{"formula": "non-polar orthorhombic HfO₂ (space group Pbcn) co-doped with 6.25 cat.% Ba and 12.5 cat.% Nb", "case": "no applied stress, one SQS realization with cell contents Hf₂₆Nb₄Ba₂O₆₄", "xc": "LDA", "remark": "not checked against measurements", "shortest edge of the pseudocubic cell [Å]": 4.918, "middle edge of the pseudocubic cell [Å]": 5.160, "longest edge of the pseudocubic cell [Å]": 5.576}
{"formula": "S diffusing outward at the Pd(111) surface", "case": "1.7 S atoms/nm², from the lowest-energy site at a depth of 2.15–4.3 Å to the lowest-energy site within 2.15 Å below the surface", "xc": "rev-vdW-DF2", "remark": "not checked against measurements; the saddle leads to a state with a displaced host atom", "overall barrier (without zero-point energy) [eV]": 0.65, "zero-point correction to the barrier [eV]": -0.03, "rate prefactor (300 °C) [s⁻¹]": 9.6e+12}
{"formula": "ordered Hf₀.₅Zr₀.₅O₂", "sg": "Pc, no. 7", "case": "(W_Hf + Sc_Hf) complex, polar orthorhombic phase, Hf and Zr in alternate (001) planes, charge 0, spin 1/2, about C1 symmetry, nucleus: Hf with 7 O at 2.03 to 2.26 Å, 3.8 Å from the atom with the most spin", "xc": "r2SCAN on HSE06 geometries", "net spin on the atom (in its Voronoi cell) [electrons]": 0.003}
{"formula": "Cu2O", "sg": "Pn-3m", "case": "Zn on Cu's site next to a vacancy of O, in its lowest form at each charge", "xc": "DD-r2SCAN", "remark": "not checked against measurements", "isotropic principal value of the elastic dipole (positive if it expands the crystal) (charge +1, Fermi level at the valence band top) [eV]": -13.3}